compound & case & method & remark & result \\
\hline
a-Ga2O3 & reaction Ga-O + NH3 → Ga-NH2 + H-O of one molecule with one Ga-O bond, at a typical 2.01 Å bond making Ga–O–Ga angles of 112° and 136°, target Ga bonded to 6 O, leaving O to 3 Ga & r2SCAN on r2SCAN+rVV10 geometries & barely checked against measurements; a learned potential made the glass; other bonds change too; probably about 0.2 eV too low, to judge by coupled cluster on molecules; the search is unsure in glasses with a metal; includes a lasting rearrangement of the glass; a higher saddle may lie on the way & energy of the transition state with respect to the separated reactants (free molecule and glass) 2.39 eV \\
α-cristobalite SiO2(101) with 4.9 single silanols per nm² & etch step (*NH)SiF3 + H2O(g) → *NH2 + SiF3(OH)(g) (H2O breaking the last Si-N back bond), 1.63 nm² cell & r2SCAN+rVV10 & this method missed its lab check on barriers; the reference surface relaxed to a lower form & transition state energy ETS referenced to the free reactants 0.64 eV \\
a-Y2Si2O7 & reaction Si-O + NH3 → Si-NH2 + H-O of one molecule with one Si-O bond, at a 1.64 Å scissile bond chosen as representative, where the attacked silicon has 4 O ligands and the leaving oxygen binds 1 Si and 2 Y at 121° and 128° to the bond & r2SCAN on r2SCAN+rVV10 geometries & barely checked against measurements; a learned potential made the glass; other bonds change too; probably about 0.2 eV too low, to judge by coupled cluster on molecules; the search is unsure in glasses with a metal; the highest of 4 saddles; the H passes by way of another atom; a higher saddle may lie on the way & energy of the transition state with respect to the separated reactants (free molecule and glass) 2.74 eV \\
amorphous Si4O5N2 & reaction Si-N + H2 → Si-H + H-N of one molecule with one Si-N bond, at one 1.71 Å bond picked as typical, with the attacked Si bonded to 1 O and 3 N, and the leaving N to 3 Si at angles of 113° and 119° to the bond & r2SCAN+rVV10 & barely checked against measurements; a learned potential made the glass; probably about 0.2 eV too low, to judge by coupled cluster on molecules; the attacked bond doesn't fully break & energy of the transition state with respect to the separated reactants (free molecule and glass) 2.61 eV; transition-state energy above the molecule's lowest state beside the bond 2.68 eV \\
amorphous GeS2 & reaction Ge-S + HBr → Ge-Br + H-S of one molecule with one Ge-S bond, at one 2.35 Å bond picked for a low transition state, with the attacked Ge bonded to 2 S, and the leaving S to 2 Ge at an angle of 83° to the bond & rev-vdW-DF2 on r2SCAN+rVV10 geometries & barely checked against measurements; a learned potential made the glass; probably about 0.2 eV too low, to judge by coupled cluster on molecules & energy of the transition state with respect to the separated reactants (free molecule and glass) -0.16 eV \\
amorphous Nb2O5 & reaction Nb-O + H2 → Nb-H + H-O of one molecule with one Nb-O bond, at one 1.86 Å bond picked as typical, with the attacked Nb bonded to 6 O, and the leaving O to 2 Nb at an angle of 145° to the bond & r2SCAN+rVV10 & barely checked against measurements; a learned potential made the glass; other bonds change too; probably about 0.2 eV too low, to judge by coupled cluster on molecules; the search is unsure in glasses with a metal; reducing the cations instead may be far more favourable; the attacked bond doesn't fully break & energy of the transition state with respect to the separated reactants (free molecule and glass) 1.56 eV; transition-state energy above the molecule's lowest state beside the bond 1.48 eV \\
β-Si3N4(0001) with respective NH2 and NH surface densities of 6.0 and 6.0 nm⁻² & reaction N-WF3(NH2)2* + NH3 → N-WF2(NH2)3* + HF (co-reactant's ligand exchange; following N-H* + WF6 → N-WF5* + HF and then N-WF5* + NH3 → N-WF4(NH2)* + HF and then N-WF4(NH2)* + NH3 → N-WF3(NH2)2* + HF; the grafted W is bonded to one N of the surface; one surface proton has also moved), simulation cell of area 1.50 nm² & rev-vdW-DF2//r2SCAN+rVV10 & r2SCAN+rVV10 missed its lab check on barriers; a higher saddle may lie on the way & transition state energy ETS referenced to the non-interacting reactants 0.37 eV; reverse barrier from an intermediate 0.63 eV \\
trigonally bonded (sp²) a-BN & reaction B-N + HBr → B-Br + H-N of one molecule with one B-N bond, at a typical 1.48 Å bond making B–N–B angles of 105° and 108°, target B bonded to 3 N, leaving N to 3 B & r2SCAN+rVV10 & barely checked against measurements; the glass is a bond-switching model; probably about 0.2 eV too low, to judge by coupled cluster on molecules; the highest of 3 saddles & energy of the transition state with respect to the separated reactants (free molecule and glass) 2.28 eV; transition-state energy above the molecule's lowest state beside the bond 2.31 eV \\
glassy SiO_x at x = 1.5 (Si44O66 structural model) & reaction Si-O + H2 → Si-H + H-O of one molecule with one Si-O bond, at one Si–O bond taken as typical, 1.63 Å long and at 146° to the leaving atom's other bond, attacked Si coordinated to 3 O and 1 Si, leaving O to 2 Si & rev-vdW-DF2 on r2SCAN+rVV10 geometries & barely checked against measurements; the glass is a bond-switching model; probably about 0.2 eV too low, to judge by coupled cluster on molecules & energy of the transition state with respect to the separated reactants (free molecule and glass) 2.72 eV; transition-state energy above the molecule's lowest state beside the bond 2.80 eV \\
mono-H-terminated Ge(111), one H per top-layer Ge & etch step I(g) → I (on the site's own Ge), with none of the surface's bonds parted (the first reaction of I• near the Ge-Ge back bond of (*Ge)3GeI), cell area 1.25 nm² & RPBE//r2SCAN+rVV10 & r2SCAN+rVV10 missed its lab check on barriers; a barrierless path may exist; a lower path may exist; another bond may react more easily; its electronic state is in doubt; semilocal DFT tends to lower or remove radicals' barriers; the saddle may be that of another motion; without the halogen atom's spin-orbit coupling & apparent activation barrier relative to the separated reactants 0.15 eV \\
Si(100)-(2×1), with one Cl on each dimer atom & etch step (*Ge)(*Si)(*SiCl)SiCl + Cl(g) → (*Si)(*SiCl)SiCl2 + *Ge• (Cl• breaking the Si-Ge back bond, from the Si side; Ge in place of one of the site's Si neighbours), 1.18 nm² cell & RPBE//r2SCAN+rVV10 & r2SCAN+rVV10 missed its lab check on barriers; its electronic state is in doubt; other bonds change too; semilocal DFT tends to lower or remove radicals' barriers; the etchant has already bound at the start; the path was followed in a higher electronic state; the saddle may be that of another motion; without the halogen atom's spin-orbit coupling & apparent activation barrier relative to the separated reactants 0.19 eV \\
amorphous HfSiO4 & reaction Si-O + CH3OH → Si-OCH3 + H-O of one molecule with one Si-O bond, at one 1.63 Å bond picked as typical, with the attacked Si bonded to 4 O, and the leaving O to 1 Si and 1 Hf at an angle of 137° to the bond & rev-vdW-DF2 on r2SCAN+rVV10 geometries & barely checked against measurements; a learned potential made the glass; other bonds change too; probably about 0.2 eV too low, to judge by coupled cluster on molecules; the search is unsure in glasses with a metal; the highest of 2 saddles; the attacked bond doesn't fully break; a higher saddle may lie on the way & energy of the transition state with respect to the separated reactants (free molecule and glass) 2.19 eV \\